{"formula": "reactant complex of the gas-phase abstraction Ir(EtCp)(cod) + OH → Ir(cyclo[C(CHCH3)CHCHCHCH])(cod) + H2O", "case": "doublet; cod: 1,5-cyclooctadiene", "xc": "ωB97X-D3(BJ)", "entropy with respect to the infinitely separated reactants (298 K, 1 bar) [J/(mol K)]": -146.7, "internuclear distance R(Ir–O) of the additional bond between the two reactant fragments [Å]": 1.96, "MBO of the extra Ir–O bond between the two reactants": 0.91, "net charge of the first reactant fragment from Hirshfeld population analysis [e]": 0.26, "spin density summed over the first reactant's atoms": 0.90}
{"formula": "precursor complex in the gas-phase ligand metathesis of AlCl3 with SiH2I2 giving AlCl2I and SiH2ClI", "case": "total electron spin 0", "xc": "ωB97X-D3(BJ)", "entropy with respect to the infinitely separated reactants (298 K, 1 bar) [J/(mol K)]": -152.3, "net charge of the first reactant fragment from Hirshfeld population analysis [e]": -0.28}
{"formula": "precursor complex in the gas-phase ligand metathesis of SiH(CH3)3 with Al(CH3)3 giving Si(CH3)4 and AlH(CH3)2", "case": "total electron spin 0", "xc": "ωB97X-D3(BJ)", "entropy with respect to the infinitely separated reactants (298 K, 1 bar) [J/(mol K)]": -149.7, "net charge of the first reactant fragment from Hirshfeld population analysis [e]": 0.18}
{"formula": "intermediate of the gas-phase ligand exchange Pt(MeCp)(CH3)3 + AlH3 → PtH(MeCp)(CH3)2 + AlH2(CH3)", "case": "in the singlet state, with the new bonds and those yet to be cleaved", "xc": "ωB97X-D3(BJ)", "entropy with respect to the infinitely separated reactants (298 K, 1 bar) [J/(mol K)]": -163.4, "internuclear distance R(Pt–Al) of the additional bond between the two reactant fragments [Å]": 2.49, "MBO of the extra Pt–Al bond between the two reactants": 0.46, "internuclear distance R(H–Al) of the additional bond between the two reactant fragments [Å]": 1.99, "MBO of the extra H–Al bond between the two reactants": 0.15, "net charge of the first reactant fragment from Hirshfeld population analysis [e]": 0.14}
{"formula": "product complex (PC) of SiCl3(CH2CH2CH3)(g) + Si(NH2)3(g) → SiCl2(CH2CH2CH3)(g) + SiCl(NH2)3(g)", "case": "doublet; second reactant: a molecular model of a K centre, which is a threefold Si with an unpaired electron; surface modeled: silicon nitride", "xc": "ωB97X-D3(BJ)", "entropy with respect to the infinitely separated reactants (298 K, 1 bar) [J/(mol K)]": -175.9, "internuclear distance R(Si–N) of the additional bond between the two reactant fragments [Å]": 2.81, "MBO of the extra Si–N bond between the two reactants": 0.13, "net charge of the first reactant fragment from Hirshfeld population analysis [e]": -0.23, "spin density summed over the first reactant's atoms": 0.91}
{"formula": "precursor complex in the gas-phase ligand metathesis of SiHCl3 with Al(C2H5)3 giving SiCl3CH2CH3 and AlH(C2H5)2", "case": "total electron spin 0", "xc": "ωB97X-D3(BJ)", "entropy with respect to the infinitely separated reactants (298 K, 1 bar) [J/(mol K)]": -165.2, "internuclear distance R(Cl–Al) of the additional bond between the two reactant fragments [Å]": 2.70, "MBO of the extra Cl–Al bond between the two reactants": 0.21, "net charge of the first reactant fragment from Hirshfeld population analysis [e]": 0.19}
{"formula": "pre-reaction complex of the gas-phase oxidative addition MoCl4 + H2O → MoH(OH)Cl4", "case": "triplet state", "xc": "ωB97X-D3(BJ)", "entropy with respect to the infinitely separated reactants (298 K, 1 bar) [J/(mol K)]": -127.7, "net charge of the first reactant fragment from Hirshfeld population analysis [e]": -0.18, "spin density summed over the first reactant's atoms": 1.97}
{"formula": "product complex (PC) for Rh(CH2CHCH2)3 + CH3OH → Rh(CH2CHCH2)2(CH3O) + CH3CHCH2 (protolysis, gas phase)", "case": "total electron spin 0", "xc": "ωB97X-D3(BJ)", "entropy with respect to the infinitely separated reactants (298 K, 1 bar) [J/(mol K)]": -161.9, "net charge of the first reactant fragment from Hirshfeld population analysis [e]": 0.32}
{"formula": "product complex of the gas-phase silylation CoCp(CO)2 + SiH4 → Co(SiH3)(CO)2 + CpH", "case": "total electron spin 0", "xc": "ωB97X-D3(BJ)", "entropy with respect to the infinitely separated reactants (298 K, 1 bar) [J/(mol K)]": -154.0, "internuclear distance R(C–Si) of the additional bond between the two reactant fragments [Å]": 2.67, "MBO of the extra C–Si bond between the two reactants": 0.14, "net charge of the first reactant fragment from Hirshfeld population analysis [e]": 0.04}
{"formula": "intermediate in the gas-phase ligand metathesis MoO2I2 + BH3 → MoH(O)2I + BH2I", "case": "singlet, whose only reacting bonds are the old Mo-I and the new Mo-H, off the path", "xc": "ωB97X-D3(BJ)", "entropy with respect to the infinitely separated reactants (298 K, 1 bar) [J/(mol K)]": -129.0, "internuclear distance R(O–B) of the additional bond between the two reactant fragments [Å]": 1.35, "MBO of the extra O–B bond between the two reactants": 1.11, "net charge of the first reactant fragment from Hirshfeld population analysis [e]": -0.06}
{"formula": "intermediate in the gas-phase ligand metathesis TiCl4 + Al(C2H5)3 → Ti(C2H5)Cl3 + Al(C2H5)2Cl", "case": "in the singlet state, with the new bonds and those yet to be cleaved", "xc": "ωB97X-D3(BJ)", "entropy with respect to the infinitely separated reactants (298 K, 1 bar) [J/(mol K)]": -196.8, "internuclear distance R(Ti–Al) of the additional bond between the two reactant fragments [Å]": 2.61, "MBO of the extra Ti–Al bond between the two reactants": 0.23, "internuclear distance R(Ti–C) of the additional bond between the two reactant fragments [Å]": 2.47, "MBO of the extra Ti–C bond between the two reactants": 0.46, "net charge of the first reactant fragment from Hirshfeld population analysis [e]": -0.17}
{"formula": "the product complex of the gas-phase abstraction TaCl5 + CH3 → TaCl4 + CH3Cl", "case": "doublet", "xc": "ωB97X-D3(BJ)", "entropy with respect to the infinitely separated reactants (298 K, 1 bar) [J/(mol K)]": -118.1, "net charge of the first reactant fragment from Hirshfeld population analysis [e]": -0.15, "spin density summed over the first reactant's atoms": 0.99}
{"formula": "pre-reaction complex for the gas-phase abstraction reaction Al(CH3)3 + Cl → Al(CH2)(CH3)2 + HCl", "case": "S = 1/2", "xc": "ωB97X-D3(BJ)", "entropy with respect to the infinitely separated reactants (298 K, 1 bar) [J/(mol K)]": -99.0, "internuclear distance R(Al–Cl) of the additional bond between the two reactant fragments [Å]": 2.13, "MBO of the extra Al–Cl bond between the two reactants": 1.09, "net charge of the first reactant fragment from Hirshfeld population analysis [e]": 0.27, "spin density summed over the first reactant's atoms": 0.97}
{"formula": "pre-reactive complex of NH3 and Si(O)(OSiH3)2 leading to Si(OH)(NH2)(OSiH3)2 in the gas phase", "case": "singlet; second reactant: a molecular model of a silanone, which is an Si=O; surface modeled: silica", "xc": "ωB97X-D3(BJ)", "entropy with respect to the infinitely separated reactants (298 K, 1 bar) [J/(mol K)]": -146.1, "net charge of the first reactant fragment from Hirshfeld population analysis [e]": 0.43}
{"formula": "product complex of the gas-phase ligand exchange WF6 + Al(N(CH3)2)3 → W(N(CH3)2)F5 + Al(N(CH3)2)2F", "case": "total electron spin 0", "xc": "ωB97X-D3(BJ)", "entropy with respect to the infinitely separated reactants (298 K, 1 bar) [J/(mol K)]": -166.7, "internuclear distance R(F–Al) of the additional bond between the two reactant fragments [Å]": 1.80, "MBO of the extra F–Al bond between the two reactants": 0.60, "net charge of the first reactant fragment from Hirshfeld population analysis [e]": -0.21}
{"formula": "the reactant complex of the gas-phase protolysis TiCpCl3 + HCOOH → Ti(HCOO)CpCl2 + HCl", "case": "singlet", "xc": "ωB97X-D3(BJ)", "entropy with respect to the infinitely separated reactants (298 K, 1 bar) [J/(mol K)]": -162.5, "net charge of the first reactant fragment from Hirshfeld population analysis [e]": 0.02}
{"formula": "product complex of the gas-phase protolysis Ti(N(CH3)2)4 + HCl → Ti(N(CH3)2)3Cl + HN(CH3)2", "case": "total electron spin 0", "xc": "ωB97X-D3(BJ)", "entropy with respect to the infinitely separated reactants (298 K, 1 bar) [J/(mol K)]": -158.9, "net charge of the first reactant fragment from Hirshfeld population analysis [e]": 0.16}
{"formula": "the product complex of the gas-phase abstraction WOF4 + H → WOF3 + HF", "case": "doublet", "xc": "ωB97X-D3(BJ)", "entropy with respect to the infinitely separated reactants (298 K, 1 bar) [J/(mol K)]": -61.8, "net charge of the first reactant fragment from Hirshfeld population analysis [e]": -0.25, "spin density summed over the first reactant's atoms": 1.00}
{"formula": "WO(C2H5)Cl3···Zn(C2H5)Cl product complex formed by gas-phase ligand exchange between WOCl4 and Zn(C2H5)2", "case": "total electron spin 0", "xc": "ωB97X-D3(BJ)", "entropy with respect to the infinitely separated reactants (298 K, 1 bar) [J/(mol K)]": -176.7, "Cl–Zn bond length for the shorter additional bond between the two reactants [Å]": 2.44, "MBO(Cl–Zn) for the shorter additional inter-reactant bond": 0.38, "Cl–Zn bond length for the longer additional bond between the two reactants [Å]": 2.59, "MBO(Cl–Zn) for the longer additional inter-reactant bond": 0.25, "net charge of the first reactant fragment from Hirshfeld population analysis [e]": -0.18}
{"formula": "the reactant complex of the gas-phase abstraction Ni(acac)2 + CH3 → Ni(CH3C(O)CHC(CH2)O)(acac) + CH4", "case": "quartet; acac: acetylacetonate", "xc": "ωB97X-D3(BJ)", "remark": "a ground state's spin is unsure", "entropy with respect to the infinitely separated reactants (298 K, 1 bar) [J/(mol K)]": -111.7}
{"formula": "pre-reaction complex of the gas-phase protolysis InCl3 + HI → InCl2I + HCl", "case": "total electron spin 0", "xc": "ωB97X-D3(BJ)", "entropy with respect to the infinitely separated reactants (298 K, 1 bar) [J/(mol K)]": -103.5, "net charge of the first reactant fragment from Hirshfeld population analysis [e]": -0.29}
{"formula": "reactant complex of the gas-phase reaction HfCpCl3 + Si(NH2)(OSiH3)3 → Hf(NHSi(OSiH3)3)Cl3 + CpH", "case": "singlet; second reactant: a molecular model of an amino group on oxide; surface modeled: silicon oxynitride", "xc": "ωB97X-D3(BJ)", "entropy with respect to the infinitely separated reactants (298 K, 1 bar) [J/(mol K)]": -269.5, "internuclear distance R(Hf–O) of the additional bond between the two reactant fragments [Å]": 2.37, "MBO of the extra Hf–O bond between the two reactants": 0.24, "net charge of the first reactant fragment from Hirshfeld population analysis [e]": -0.15}
{"formula": "product complex of the gas-phase silylation Cu(P(CH3)3)(acac) + SiH4 → Cu(P(CH3)3)(SiH3) + Hacac", "case": "singlet; Hacac: acetylacetone (enol), acac: acetylacetonate", "xc": "ωB97X-D3(BJ)", "entropy with respect to the infinitely separated reactants (298 K, 1 bar) [J/(mol K)]": -142.2, "internuclear distance R(O–H) of the additional bond between the two reactant fragments [Å]": 1.60, "MBO of the extra O–H bond between the two reactants": 0.16, "net charge of the first reactant fragment from Hirshfeld population analysis [e]": 0.28}
{"formula": "precursor complex in the gas-phase ligand metathesis of TaBr5 with AlI3 giving TaBr4I and AlBrI2", "case": "total electron spin 0", "xc": "ωB97X-D3(BJ)", "entropy with respect to the infinitely separated reactants (298 K, 1 bar) [J/(mol K)]": -169.2, "net charge of the first reactant fragment from Hirshfeld population analysis [e]": 0.34}
{"formula": "intermediate in the gas-phase ligand metathesis TiCl4 + Al(CH3)3 → Ti(CH3)Cl3 + Al(CH3)2Cl", "case": "in the singlet state, with the new bonds and those yet to be cleaved", "xc": "ωB97X-D3(BJ)", "entropy with respect to the infinitely separated reactants (298 K, 1 bar) [J/(mol K)]": -184.9, "internuclear distance R(Ti–Al) of the additional bond between the two reactant fragments [Å]": 2.63, "MBO of the extra Ti–Al bond between the two reactants": 0.24, "internuclear distance R(Ti–C) of the additional bond between the two reactant fragments [Å]": 2.45, "MBO of the extra Ti–C bond between the two reactants": 0.50, "net charge of the first reactant fragment from Hirshfeld population analysis [e]": -0.15}
{"formula": "an intermediate of the gas-phase ligand exchange Rh(CH2CHCH2)(CO)2 + Al(CH3)3 → Rh(CH3)(CO)2 + Al(CH2CHCH2)(CH3)2", "case": "singlet, with both the old and the new bonds", "xc": "ωB97X-D3(BJ)", "entropy with respect to the infinitely separated reactants (298 K, 1 bar) [J/(mol K)]": -189.5, "internuclear distance R(Rh–Al) of the additional bond between the two reactant fragments [Å]": 2.70, "MBO of the extra Rh–Al bond between the two reactants": 0.22, "net charge of the first reactant fragment from Hirshfeld population analysis [e]": 0.17}
{"formula": "the reactant complex of the gas-phase protolysis Cu(acac)2 + N2H4 → Cu(NH2NH)(acac) + Hacac", "case": "doublet; Hacac: acetylacetone (enol), acac: acetylacetonate", "xc": "ωB97X-D3(BJ)", "entropy with respect to the infinitely separated reactants (298 K, 1 bar) [J/(mol K)]": -143.4, "net charge of the first reactant fragment from Hirshfeld population analysis [e]": -0.07, "spin density summed over the first reactant's atoms": 1.00}
{"formula": "complex formed by HfI4 and SiH3OSiOSiH3 before they react in the gas phase to yield Hf(SiI(OSiH3)2)I3", "case": "singlet; second reactant: a molecular model of a twofold Si, which is a silylene; surface modeled: silica", "xc": "ωB97X-D3(BJ)", "entropy with respect to the infinitely separated reactants (298 K, 1 bar) [J/(mol K)]": -175.5, "net charge of the first reactant fragment from Hirshfeld population analysis [e]": -0.01}
{"formula": "intermediate in the addition WO2Cl2(g) + BH3(g) → WH(O)(BH2O)Cl2(g)", "case": "in the singlet state, with the new bonds and those yet to be cleaved", "xc": "ωB97X-D3(BJ)", "entropy with respect to the infinitely separated reactants (298 K, 1 bar) [J/(mol K)]": -145.0, "internuclear distance R(W–B) of the additional bond between the two reactant fragments [Å]": 2.42, "MBO of the extra W–B bond between the two reactants": 0.28, "net charge of the first reactant fragment from Hirshfeld population analysis [e]": 0.08}
{"formula": "product complex of the gas-phase reaction Zr(N(CH3)2)4 + HOSiH2OSiH2OH → Zr(OSiH2OSiH2OH)(N(CH3)2)3 + HN(CH3)2", "case": "singlet; path: proton relay through the neighboring OH; second reactant: a molecular model of a pair of neighbouring silanols; surface modeled: silica", "xc": "ωB97X-D3(BJ)", "entropy with respect to the infinitely separated reactants (298 K, 1 bar) [J/(mol K)]": -243.7, "internuclear distance R(Zr–O) of the additional bond between the two reactant fragments [Å]": 2.51, "MBO of the extra Zr–O bond between the two reactants": 0.29, "net charge of the first reactant fragment from Hirshfeld population analysis [e]": 0.15}
{"formula": "prereaction complex for the addition WOCl4(g) + NH3(g) → W(NH2)(OH)Cl4(g)", "case": "total electron spin 0", "xc": "ωB97X-D3(BJ)", "entropy with respect to the infinitely separated reactants (298 K, 1 bar) [J/(mol K)]": -135.0, "net charge of the first reactant fragment from Hirshfeld population analysis [e]": -0.30}
{"formula": "product complex of the gas-phase protolysis IrCp(CO)2 + N2H4 → Ir(NH2NH)(CO)2 + CpH", "case": "total electron spin 0", "xc": "ωB97X-D3(BJ)", "entropy with respect to the infinitely separated reactants (298 K, 1 bar) [J/(mol K)]": -165.3, "net charge of the first reactant fragment from Hirshfeld population analysis [e]": 0.09}